Computed values

transition-state theory on r2SCAN+rVV10 (no better than guessing on published processes) run on pristine Cu(111) compared to a-SiO2 with a surface OH density of 4.1 per nm², initial uptake of HfI4 after the inhibitor 3-hexyne (100 Pa; a full layer wherever it stays), precursor at 10 Pa (remark: this method missed its lab check on sticking probabilities; first steps on ideal surfaces, not a film's selectivity; one patch of a glass that a learned potential made; the limits are for a further step that takes 1 s or no time; the reference surface relaxed to a lower form; the slab has a lower form; this approach missed its lab check on selectivity; uptake on Cu(111) is rough) finished: lower limit of log10 of the uptake rate on Cu(111) over that on SiO2 (250 °C) = -6.2, lower limit of log10 of the uptake rate on Cu(111) over that on SiO2 (350 °C) = -7.9, upper limit of log10 of the uptake rate on Cu(111) over that on SiO2 (250 °C) = 0.0, upper limit of log10 of the uptake rate on Cu(111) over that on SiO2 (350 °C) = 0.0